According to HSE, fluorine substituting for oxygen in amorphous InGaZnO4 with a low density of 5.53 g/cm³ (O site with Ga–O = 1.90 Å, Zn–O = 2.02, 2.12 Å and In–O = 2.11 Å before defect formation) (remark: a learned potential made the glass; not checked against measurements; one site in one model; the ion has left its site, so it's more like an interstitial near a neutral vacancy; includes a lasting rearrangement of the glass) has a trap depth E_c − E_t (1+/1-) of -0.38 eV.